Simulation summary

LDA gives HfPtSe2Te2 in Pm a density of states within about 0.2 eV of the Fermi level of 0.251 states/eV per atom.
MS2 predicts that WSnSSe3 in P3m1 has a density of states within about 0.2 eV of the Fermi level of 0.318 states/eV per atom.
GGA-PBEsol predicts that Mo3Fe3SnGe in Pm has a density of states within about 0.2 eV of the Fermi level of 0.682 states/eV per atom, a spin polarisation near the Fermi level of -12.58 % and a largest spin moment on one atom of 2.257 μB.
r2SCAN+rVV10 gives PtNiAl in P3m1 a density of states within about 0.2 eV of the Fermi level of 0.621 states/eV per atom and a mean Fermi velocity of 4.762 10⁵ m/s.
r²SCAN gives WCu in P4/nmm (with the lattice vectors of TiCu) a density of states within about 0.2 eV of the Fermi level of 0.575 states/eV per atom and a mean Fermi velocity of 3.978 10⁵ m/s.
GGA-PBE predicts that HfZr2TiN4 in Pmm2 (under uniaxial strain of +2% in the [100] direction, other dimensions fixed) has a density of states within about 0.2 eV of the Fermi level of 0.294 states/eV per atom, an energy relative to the unstrained cell of 6.408 meV/atom and a uniaxial stress, positive in tension of 9.003 GPa.
MS2 predicts that Ti2NbMoSi4 in Pmm2 has a density of states within about 0.2 eV of the Fermi level of 0.464 states/eV per atom.
GGA-PBE gives HfZr2N3 in P-3m1 (+2.25% uniaxial strain along [0001]) a density of states within about 0.2 eV of the Fermi level of 0.322 states/eV per atom, an energy relative to the unstrained cell of 5.559 meV/atom and a uniaxial stress, positive in tension of 6.806 GPa.
GGA-PBE predicts that Ge2InGaTe5 in P3m1 has a density of states within about 0.2 eV of the Fermi level of 0.331 states/eV per atom.
GGA-PBE gives LiGaGe in P63mc (remark: doubtful) a density of states within about 0.2 eV of the Fermi level of 0.079 states/eV per atom.
GGA-PBEsol predicts that B2 WMo has a density of states within about 0.2 eV of the Fermi level of 0.521 states/eV per atom, a mean Fermi velocity of 6.400 10⁵ m/s, a shear modulus (Hill average) of 145.0 GPa, a Young's modulus (Hill average) of 375.0 GPa, an elastic constant C11 of 526.0 GPa and an elastic constant C12 of 190.6 GPa.
GGA-PBEsol gives Pb3Sb in Pmmm a density of states within about 0.2 eV of the Fermi level of 0.567 states/eV per atom.